DFT results

Q: What does r²SCAN+rVV10 give for CrO2Cl2 [P21, monoclinic]?
A: The electron density-of-states effective mass is 8.1 m_0, the conduction-band effective DOS at 300 K is 5.8e+20 per cm³, the energy separation to the next conduction band is 0.00 eV, the hole effective mass is 8.8 m_0, the hole DOS mass m_dh is 15 m_0 and the N_v at 300 K is 1.5e+21 per cm³.

Q: What does r²SCAN+U give for Li5MoBr8 [Cmmm, orthorhombic]?
A: The mean Mo spin magnetic moment including the spin polarization it induces is 3 μ_B.

Task: estimate the r²SCAN shifted to the HSE06 gap result for KSr2GaO4 [Cmcm, orthorhombic].
Answer: direct optical absorption onset E_onset at 1 μm⁻¹ 4.17 eV, calculated absorption edge offset above E_g 0.31 eV, direct optical absorption onset E_onset at 10 μm⁻¹ 5.21 eV, linear absorption coefficient (direct transitions, 589 nm) 0.00 per μm and maximum theoretical PV efficiency for a 0.5-micrometer-thick absorber (direct absorption only) 0.0 %

Q: What does r²SCAN+rVV10 give for RbGe2Cl5 [Cmcm, orthorhombic]?
A: The energy above the ground-state hull is 53 meV/atom, the cohesive energy per atom is 3.23 eV atom⁻¹ and the ρ_calc is 3.09 g/cc.

Task: estimate the r²SCAN+rVV10 result for Ge5SbTe7 [Cm, monoclinic].
Answer: DOS(E_F) (with SOC) 0.39 per eV per atom

Task: estimate the r²SCAN result for EuNi2Cu3 [P6/mmm, hexagonal].
Answer: electronic DOS at the Fermi energy 0.94 per eV per atom

Q: What does r²SCAN+rVV10 give for PdTe2 [Pnma, orthorhombic]?
A: The formation energy is -0.3 eV atom⁻¹.
In experiments on PdTe2 (P-3m1), the formation enthalpy is -75.75 kJ/mol, or -0.2617 eV/atom (298.15 K, solution calorimetry).

Q: What does r²SCAN give for LuSb2O4Cl [P4/mmm, tetragonal]?
A: The m_e* (∥ ab) is 0.27 m_0 and the conduction-band effective mass along c is 0.36 m_0.

Q: What does r²SCAN give for Sc4GeSe2 [Cmcm, orthorhombic]?
A: The calculated electronic band gap is 0.0 eV.

Q: What does r²SCAN give for Zr2Co3Zn [R-3m, rhombohedral] (remark: metallic, and in good metals electrons carry most of the heat)?
A: The Pugh ratio (K/G) is 2.18, the compressional wave velocity is 5.26 km s⁻¹, the sound velocity v_T (shear mode) is 2.81 km s⁻¹, the mean acoustic wave velocity is 3.14 km s⁻¹, the Debye temp. is 381 K and the minimum lattice thermal conductivity is 1.0 W m-1 K-1.

Q: What does r²SCAN give for YNiZn [P-62m]?
A: The resistivity–mean free path product along the worst axis is 19.3 ×10⁻¹⁶ Ω m².

Q: What does r²SCAN give for KNa4CuO2Se [P4/mmm, tetragonal]?
A: The formation energy is -1.2 eV atom⁻¹.